First-principles data

InP in F-43m, under a constant hydrostatic pressure of 8 GPa, in tension along [100], other stresses relaxed, stress and strain counted from the hydrostatic state by r2SCAN (remark: past the first instability in r2SCAN) -> In-P bond length (most elongated bond of this type) under a tensile strain of 20% 2.554 Å, In-P bond length (most elongated bond of this type) under a tensile strain of 22.5% 2.569 Å, In-P bond length (most elongated bond of this type) under a tensile strain of 25% 2.585 Å, In-P bond length (most elongated bond of this type) under a tensile strain of 27.5% 2.601 Å, In-P bond length (most elongated bond of this type) under a tensile strain of 30% 2.615 Å, In-P bond length (most elongated bond of this type) under a tensile strain of 32.5% 2.627 Å